Computed values

| formula | method | remark | adatom migration barrier for hopping in the most favourable direction [eV] | hopping diffusion barrier along the second easiest direction [eV] |
|---|---|---|---|---|
| a single Al adatom on bare InAs(110) | rev-vdW-DF2 | the same calculation in r2SCAN+rVV10 missed its lab check on barriers; the adatom is metastable, as it's lower once it enters or rearranges the surface | 0.361 | 0.684 |